We ran HSE06 on r2SCAN+rVV10 geometries on a free-standing (101) film of 5 cation layers cut from rutile (P42/mnm) TiO2 (bare) (remark: not checked against measurements; the k-mesh can miss a band edge) and found that its E_vac − E_CBM(bulk) averaged over both faces is 4.12 eV.
When a free pair of neutral neon and chlorine atoms (lowest electronic state found, unrestricted calculation) is calculated with scalar-relativistic r2SCAN, the difference between the numbers of majority- and minority-spin electrons at 1.1 Å is 1, the difference between the numbers of majority- and minority-spin electrons at 1.2 Å is 1, the difference between the numbers of majority- and minority-spin electrons at 1.3 Å is 1, the difference between the numbers of majority- and minority-spin electrons at 1.4 Å is 1, the difference between the numbers of majority- and minority-spin electrons at 1.5 Å is 1 and the difference between the numbers of majority- and minority-spin electrons at 1.6 Å is 1.
When the point defect Ca_Hf in monoclinic HfO₂ in P2₁/c (defect charge -2, conc. 1E20 cm-3, w/o free-carrier scattering, directional avg.) is calculated with HSE06 (partly with r2SCAN force constants) + T-matrix and Boltzmann transport (remark: the same calculation in r2SCAN missed its lab check on dopants that give free carriers; the defect's scattering is probably a little low; the host's anharmonic force constants fit less well than usual), the relative reduction in κph (300 K) is 11 % and the defect contribution to the thermal resistivity at 300 K is 9.9 m K/kW.
When the reaction hfac* + HI* → Hhfac* + I* on Ru(0001) (Hhfac: hexafluoroacetylacetone (enol), hfac: hexafluoroacetylacetonate) is calculated with r2SCAN+rVV10//rev-vdW-DF2 (remark: not checked against measurements), the ΔE of reaction with adsorbates at infinite separation is -2.09 eV.